We ran RPBE ΔSCF on r2SCAN+rVV10 geometries on a surface Ti atom (bonded to 8 Si, and to N of the adsorbate; 0.1 Å below the adsorbate-free surface's top heavy atom) beside reacted NO (split into N (on Si and Ti) and O (on Si and Ti)) on bare C54-TiSi2(001) (coverage 0.64 per nm²) (remark: its lab check passed, but had no case like this; the thin slab distorts; the surface is metastable, as it has a lower form; its calibration, in a metal, may not carry over; other products may be lower) and found that its core-level Ti 2p3/2 binding energy (from the Fermi level, calibrated to one measured line) is 453.80 eV.
When a surface Ti atom (bonded to 5 N, and to Cl of the adsorbate; 0.1 Å below the adsorbate-free surface's top heavy atom; one of 4 alike) beside intact adsorbed SiCl4 on pristine TiN (100) facet (adsorption density 0.86 nm⁻²) is calculated with RPBE ΔSCF on r2SCAN+rVV10 geometries (remark: its lab check passed, but had no case like this; its calibration, in a metal, may not carry over; at best metastable, as a reacted form is lower), the core-level Ti 2p3/2 binding energy (from the Fermi level, calibrated to one measured line) is 454.77 eV.